hexagonal HfSiC₂ (space group P6₃mc, #186) by r²SCAN → mean electron mass 0.34 m_e
MgCdTe2 (space group P3m1), -0.75% biaxial strain in the (0001) plane by r²SCAN → mean electron mass 0.15 m_e
Al2TeSe (space group P-6m2) by DFT-LDA → mean electron mass 0.55 m_e
beta-NaFeO2-type MgSiN₂, (010) plane strained biaxially by +3%, remaining dimensions unchanged by DFT-LDA → mean electron mass 0.35 m_e
tetragonal TaBiPb₂O₆ (space group I4/m, #87) by LAK → mean electron mass 0.41 m_e
monoclinic Al₃B₄N₇ (space group Cm, #8) by DFT-LDA (remark: doubtful) → mean electron mass 0.49 m_e
cubic perovskite HfCaO₃, external pressure of 6 GPa by GGA-PBEsol → mean electron mass 0.48 m_e
orthorhombic Pb₂STe (space group Pmm2, #25), +1.5% (100) biaxial strain by GGA-PBE → mean electron mass 0.22 m_e
Hf2ZrTiO8 (space group P-42m), -1.2% biaxial strain in the (001) plane by PW91 → mean electron mass 2.04 m_e
monoclinic TaScO₄ (space group Pc, #7), external pressure of 3 GPa by GGA-PBEsol → mean electron mass 1.24 m_e
collinsite (MgCa₂H₄P₂O₁₀), -2% (001) biaxial strain by vdW-DF-C09 → mean electron mass 0.48 m_e
monoclinic Ga₂GeSiO₇ (space group Cm, #8) by GGA-PBE → mean electron mass 0.32 m_e
trigonal AlInScN₃ (space group P3m1, #156) by GGA-PBEsol → mean electron mass 0.53 m_e
rhombohedral AlLuBi₂O₆ (space group R3, #146) by RPBE → mean electron mass 1.14 m_e
In3AlO6 (space group R3), +2% biaxial strain in the (10-10) plane by DFT-LDA → mean electron mass 0.21 m_e
24R-SiC (space group R3m, #160) by GFN1-xTB (tight binding) → mean electron mass 0.60 m_e; vs experimental value: SiC (α, wurtzite, P63mc): electron mass 0.6 m_e
monoclinic Sn₂Ge₂SeTe₃ (space group Cm, #8) by r²SCAN → mean electron mass 0.20 m_e
Pb3ZrTi2O9 (space group Pm), -1.5% uniaxial strain along [010] by r²SCAN (remark: doubtful) → mean electron mass 1.23 m_e
hexagonal MgO (space group P6₃mc, #186) by GGA-PBE → mean electron mass 0.34 m_e
Ge3N4 (space group P31c), -1.5% uniaxial strain along [1-100] by GGA-PBEsol → mean electron mass 0.26 m_e
cubic Sr₃AsCl₃ (space group Pm-3m, #221) by RPBE+D3 → mean electron mass 0.44 m_e
SnSiO4 (space group Cmmm) by GGA-PBEsol → mean electron mass 0.27 m_e
YCrO3 (space group Pnma), +2% biaxial strain in the (100) plane by revTPSS (remark: not the ground state; doubtful: the k-points may have missed a band edge, or a crossing of bands) → mean electron mass 2.05 m_e
orthorhombic Zn₄HgSe₄Te (space group Imm2, #44) by PBEsol+D3 → mean electron mass 0.07 m_e